formula, symmetry, system, method, remark, effective mass of electrons [m0]
Cu2HgSiSeS2Te, Cm, "+3% uniaxial strain along [001], other dimensions held", r²SCAN, doubtful, 0.14